Computed values

According to r²SCAN+rVV10, rhombohedral Pt3Te4(0001)/hexagonal In2Se3(10-10) has a shortest film–substrate distance of 2.78 Å and a dipole-induced potential shift at the interface of -0.47 eV.